Computed values

r²SCAN+rVV10//rev-vdW-DF2 gives the reaction BOC(CH3)(CHC(CH3)(O))* → acac* + B* on Mo(321) (acac: acetylacetonate) (remark: not checked against measurements) a reaction energy (each species adsorbed separately) of -0.30 eV.
ωB97M-V//ωB97X-D3(BJ) predicts that gaseous MnOF2 (name: difluorooxomanganese) has a change in the anion's energy on relaxing from the neutral's geometry of -0.86 eV.
harmonic transition-state theory on r²SCAN+rVV10//rev-vdW-DF2 gives the surface reaction CHNC_ads → CH_ads + CN_ads over Ru(0001) (remark: the same calculation in rev-vdW-DF2 missed its lab check on barriers) a log10 of the forward rate constant in s⁻¹ (200 °C) of 8.4, a log10 of the forward rate constant in s⁻¹ (300 °C) of 9.3, a log10 of the forward rate constant in s⁻¹ (400 °C) of 9.9 and a log10 of the backward rate constant in s⁻¹ (300 °C, per site at unit coverages) of -1.1.
LAK on r²SCAN geometries gives an O atom (bonded to 1 Ga and 2 Zn; 2.96 Å from the defect) at an O vacancy holding one H (charge -1; as H on metal; the missing O was bonded to 3 In and 1 Zn; nearest metals Zn at 1.6 Å, In at 1.9 Å, In at 2.4 Å, In at 2.4 Å and Ga at 3.5 Å) in InGaZnO$_4$ (amorphous) (remark: such values missed their lab check; a learned potential made the glass; metals trap two of the electrons, and in HSE06 such forms are almost never as stable as charge +1) a quadrupole coupling C_Q of ¹⁷O of 4.95 MHz.
harmonic transition-state theory on optB88-vdW//rev-vdW-DF2 predicts that the Si$_2$H$_6$* → 2 SiH$_3$* step on a slab of RuSi(110) (CsCl prototype) terminated by Ru/Si (remark: the same calculation in rev-vdW-DF2 missed its lab check on barriers; it probably has a faster way to split) has a log10 of the backward rate constant in s⁻¹ (300 °C, per site at unit coverages) of 6.0 and a log10 of the reaction probability per collision from the gas (300 °C) of 0.0.
transition-state theory on ωB97M-V//r²SCAN+rVV10 gives the reaction O-H* + Hf(NMe2)4 → O-Hf(NMe2)3* + HNMe2 (Hf(NMe2)4 = tetrakis(dimethylamido)hafnium) at a full inhibitor layer of iodoethane (bound by EtI → C2H5* + I*; 1.7 per nm²) on a-HfO$_2$ (6.7 OH/nm²) (A = 1.19 nm², P = 10 Pa) (remark: not checked against measurements; one patch of a glass that a learned potential made; other bonds change too; with estimated vibrations) a log10 of the reverse rate constant in s⁻¹ (250 °C) of 8.2, a Arrhenius activation energy of desorption of the gaseous product (250 °C) of 1.01 eV, a log10 of the rate constant of desorption of the gaseous product in s⁻¹ (250 °C) of 9.5 and a log10 of the reaction probability per collision (250 °C) of 0.0.
rev-vdW-DF2 predicts that N(CH$_3$)$_2$/IrAl(110) with mixed Al/Ir termination has a shortest bond from adsorbate N to surface Al of 1.98 Å, a shortest bond from adsorbate N to surface Ir of 2.24 Å, a longest C-H bond length within the adsorbate of 1.11 Å and a longest C-N bond length within the adsorbate of 1.48 Å.
r²SCAN predicts that a Ga atom (neighbours O at 1.83, 1.83 and 1.92 Å; nearest metal Ga at 2.61 Å; 4.38 Å from the defect) with the most spin in its sphere at an O vacancy holding one H (charge 0; as H on metal; the missing O was bonded to 3 Ga; nearest metals Ga at 1.8 Å, Ga at 1.9 Å, Ga at 2.3 Å, Zn at 3.1 Å and Zn at 3.2 Å) in amorphous Ga-Zn oxide (Ga:Zn = 1:1) (remark: a learned potential made the glass; this form is never the stable one in HSE06) has a net s spin on the atom (in its PAW sphere) of 0.083 electrons, a net p spin on the atom (in its PAW sphere) of 0.096 electrons and a net d spin on the atom (in its PAW sphere) of 0.012 electrons.